First-principles data

formula & space group & system & method & largest lasting moment of a d shell in the paramagnet [μB] & largest instantaneous moment of a d shell [μB] & mass enhancement of the quasiparticles \\
\hline
MgNi3S4 & P-43m & +1.5% shear strain between [001] and [110] & PBEsol+DMFT & 0.210 & 1.109 & 1.506 \\
rhombohedral chromium diboride & #166 & - & PBEsol+DMFT & 0.182 & 1.859 & 1.216 \\